Calculations on Cs2MoI6 (cesium molybdenum iodide) (space group P-3m1) with AM05 (remark: doubtful: it includes the strain energy of another functional's geometry) yield a heat of formation of -0.84 eV/atom.
With PBEsol+D3(BJ), we obtain for Mg2Au4AlGa intermetallic (space group P-3m1) (superlattice with a 1 + 1 repeat) a computed energy band gap of 0.00 eV.